DFT results

At the PET-OMAD-S (machine-learned potential) level, ordered ScSi0.25Ge0.75 in P-1 (ordering with P-1 symmetry, 25% of pairs unlike) shows a volume of 18.3 Å³ per atom.
According to r2SCAN, Bi2Sb4O8BrCl in I4/mmm has an electron effective mass of 0.30 electron masses.
At the optB88-vdW level, Ag3POS3 in Cm shows an electron effective mass of 0.24 electron masses.
At the PBEsol level, ordered Ag3Al0.5In1.5 in Cm shows a mean distance from the In site to its 12 nearest neighbours of 3.015 Å.
According to r2SCAN, CaLa2PbO6 in R-3 has an onset of strong absorption (10 per μm) of 3.760 eV, a reflectance at 589 nm of 13.82 %, a refractive index at 589 nm of 2.184, an extinction coefficient at 589 nm of 0.000, a refractive index at 193 nm of 2.822 and an extinction coefficient at 193 nm of 1.257.
At the r2SCANh level, BiGa2FeO6 in R3 (remark: not the ground state) shows a volume of 10.9 Å³ per atom.
At the optPBE-vdW level, HfZr2S5Te in P1 (ε_biax = -1% in the (001) plane) shows a theoretical smallest direct gap of 1.078 eV.
At the HSE06+D3 level, C4H9NO2Se in P-1 shows a density of 1.972 g/cm³, a mean distance to the nearest neighbour of 1.152 Å, a lattice constant a of 5.198 Å, a lattice constant b of 5.463 Å, a lattice constant c of 11.61 Å and a mean distance from the Se site to its first shell of neighbours of 1.468 Å.
According to PBEsol, Ba2BiTaO6 in C2/m (remark: doubtful) has a hole mass (harmonic mean over directions) of 0.418 m_e.
At the r2SCAN level, stannite-type Cu2HgSnSe4 (ε_biax = -1.2% in the (001) plane) shows a reflectance at 589 nm of 28.96 %, a refractive index at 589 nm of 2.845, an extinction coefficient at 589 nm of 1.112, a refractive index at 193 nm of 2.000 and an extinction coefficient at 193 nm of 1.732.
At the HSE06+D3(BJ) level, C26H18Se2 in P-1 (at 0.5 gigapascals) (remark: without LO-TO splitting) shows a highest zone-center phonon of 3243 cm⁻¹.
At the PBEsol level, LuHgPb in P63/mmc shows a bulk modulus of 64 GPa.
At the PET-MAD-S 1.6 (machine-learned potential) level, Zr4InGaC2 in R-3m shows a volume of 17.7 Å³ per atom.
At the r2SCAN level, Ba2PdF6 in I4/mmm (remark: doubtful: a missing or small moment may come from starting with too little spin, or none) shows a density of states within about 0.2 eV of the Fermi level of 0.159 states/eV per atom.
At the PET-MAD-S 1.6 (machine-learned potential) level, AuSbTe2 in Cmmm shows a volume of 27.1 Å³ per atom.
According to r2SCAN+SOC, SnReS2Se2 in Pm (at 4 gigapascals) has a density of states within about 0.2 eV of the Fermi level of 0.575 states/eV per atom.
According to r2SCAN, LaLuCu2O5 in Cm (uniaxially strained by +2.4% along [010]) has a lattice constant a of 12.63 Å, a lattice constant b of 4.044 Å, a lattice constant c of 4.922 Å, a density of 7.385 g/cm³, a mean distance to the nearest neighbour of 1.998 Å and a shortest distance from Lu to its first shell of neighbours of 2.207 Å.
According to v2-sregTM, PdTeI2 in P21/m (+0.75% [100]/[010] shear strain) (remark: doubtful: this method may have relaxed the cell to another structure than the given one) has a density of states within about 0.2 eV of the Fermi level of 0.082 states/eV per atom.
According to r2SCAN, SrCaLu4O8 in Amm2 has an electron effective mass of 0.67 electron masses.
At the optB88-vdW level, BaCaTaNbO6 in F-43m (uniaxially strained by +3% along [001]) shows a theoretical band gap of 0.00 eV.
According to MACE-MPA-0 (machine-learned potential), GaAl4P2As3 in I-4m2 has a shear modulus (Hill average) of 38.24 GPa, a Young's modulus (Hill average) of 99.89 GPa, an elastic constant C11 of 145.8 GPa, an elastic constant C12 of 43.67 GPa, an elastic constant C13 of 70.16 GPa and an elastic constant C33 of 113.2 GPa.
According to optB88-vdW, MoNi3 in Pm-3n has an energy relative to the Pmmn structure of 45.31 meV/atom.
According to rVV10, C10H8Br2F2Sb2Pt in P-1 (ε_biax = +1% in the (100) plane) has a theoretical smallest direct gap of 0.307 eV.
At the PBEsol+SOC level, Pt2Ni3CoAl6 in Amm2 shows a density of states within about 0.4 eV of the Fermi level of 0.478 states/eV per atom, a largest spin moment on one atom of 0.414 μB and a largest orbital moment on one atom, in size of 0.016 μB.